crystal & symmetry & theory & result \\
\hline
LaGaSe$_{3}$ & C2/m & r2SCAN+rVV10 & effective electron mass at 18° to the a direction 0.58 m₀; m$_{e}$* along b 0.62 m₀; electron m* at 18° relative to the a–b plane normal 0.79 m₀ \\
Rb$_{4}$AgAuSb$_{2}$ & C2/m & r2SCAN+rVV10 & electron m* at 2° relative to the a–b plane normal 0.24 m₀; m$_{e}$* along b 0.60 m₀; effective electron mass at 2° to the a direction 0.76 m₀ \\
Cs$_{2}$NpBr$_{4}$Cl$_{2}$ & C2/m & r2SCAN+rVV10 & electron m* (∥ a) 6.2 m₀; m$_{e}$* along b 17 m₀ \\
RbYBe$_{2}$Br$_{8}$ & R$\bar{3}$ & r2SCAN+rVV10 & electron mass m* in the basal (ab) plane 2.1 m₀; electron effective mass along [001] 20 m₀ \\
Hf$_{2}$MoO$_{6}$ & P$\bar{1}$ & r2SCAN+U & electron effective mass at 39° from the c axis 1.6 m₀; electron mass in a direction 45° away from the perpendicular to the b–c plane 2.4 m₀; electron effective mass at 21° from the normal to the ac plane 7.9 m₀ \\
C$_{8}$H$_{6}$Br$_{2}$O$_{4}$ & P2$_{1}$/c & r2SCAN+rVV10 & m$_{e}$* along b 2.2 m₀; electron effective mass along [001] 5.3 m₀ \\
K$_{2}$TlScBr$_{6}$ & R3 & r2SCAN+rVV10 & electron mass m* in the basal (ab) plane 3.1 m₀; electron effective mass along [001] 2.9 m₀ \\
SrLaCuTe$_{3}$ & Cmcm & r2SCAN+rVV10 & electron m* (∥ a) 0.36 m₀; electron effective mass along [001] 1.0 m₀; m$_{e}$* along b 1.1 m₀ \\
MgV3(SO4)6 & P1 & r2SCAN+U & electron effective mass at 24° from the b axis 45 m₀ \\
C15H11NO2 & P-1 & r2SCAN+rVV10 & electron effective mass at 3° from the b axis 5.1 m₀; electron mass in a direction 10° away from the perpendicular to the b–c plane 49 m₀ \\
PbNiSi2O6 & C2/c & r2SCAN+U & m$_{e}$* along b 13 m₀; effective electron mass at 5° to the a direction 23 m₀ \\
Ba$_{3}$MgPtO$_{6}$ & R$\bar{3}$c & r2SCAN & electron mass m* in the basal (ab) plane 7.4 m₀; electron effective mass along [001] 6.5 m₀ \\
C$_{10}$H$_{11}$N$_{3}$O$_{3}$ & Cc & r2SCAN+rVV10 & m$_{e}$* along b 0.97 m₀; electron m* (∥ a) 6.4 m₀ \\
TmPaN$_{2}$Se & I4mm & r2SCAN & electron mass m* in the basal (ab) plane 1.2 m₀; electron effective mass along [001] 3.2 m₀ \\
BaCaAs$_{2}$O$_{7}$ & P$\bar{1}$ & r2SCAN & electron m* at 5° relative to the a–b plane normal 0.47 m₀; effective electron mass at 20° to the a direction 0.52 m₀; electron m* at 16° relative to [110] 0.57 m₀ \\
CsTl(SO$_{4}$)$_{2}$ & R$\bar{3}$ & r2SCAN & electron mass m* in the basal (ab) plane 1.6 m₀; electron effective mass along [001] 3.2 m₀ \\
C$_{9}$H$_{7}$N$_{7}$ & Pc & r2SCAN+rVV10 & electron effective mass at 2° from the c axis 1.7 m₀; m$_{e}$* along b 3.9 m₀; electron mass in a direction 2° away from the perpendicular to the b–c plane 4.5 m₀ \\
Rb$_{3}$CdFe$_{2}$F$_{9}$ & C2 & r2SCAN+U & effective electron mass at 11° to the a direction 0.52 m₀; m$_{e}$* along b 0.54 m₀; electron m* at 11° relative to the a–b plane normal 0.56 m₀ \\
RbFeP$_{3}$O$_{9}$ & P1 & r2SCAN+U & electron m* at 10° relative to [11$\bar{1}$] 28 m₀ \\
K$_{4}$GeO$_{3}$(NH$_{2}$)$_{2}$ & P2$_{1}$/c & r2SCAN & electron m* at 5° relative to the a–b plane normal 0.45 m₀; m$_{e}$* along b 0.49 m₀; effective electron mass at 5° to the a direction 0.53 m₀ \\
RbSn$_{3}$As$_{3}$ & Pnma & r2SCAN+rVV10 & m$_{e}$* along b 0.16 m₀; electron m* (∥ a) 0.45 m₀; electron effective mass along [001] 0.84 m₀ \\
PtC$_{10}$N$_{2}$H$_{8}$Cl$_{2}$F$_{2}$ & P$\bar{1}$ & r2SCAN+rVV10 & electron m* at 18° relative to [01$\bar{1}$] 1.7 m₀; electron m* at 11° relative to [111] 3.9 m₀; electron mass in a direction 18° away from the perpendicular to the b–c plane 7.5 m₀ \\
Ca$_{5}$Cu$_{6}$O$_{12}$ & P2/c & r2SCAN & electron effective mass at 4° from the c axis 0.54 m₀; electron mass in a direction 4° away from the perpendicular to the b–c plane 9.7 m₀; m$_{e}$* along b 31 m₀ \\
Sc$_{2}$SnS$_{4}$ & Cmcm & r2SCAN & electron m* (∥ a) 0.40 m₀; m$_{e}$* along b 0.72 m₀; electron effective mass along [001] 1.9 m₀ \\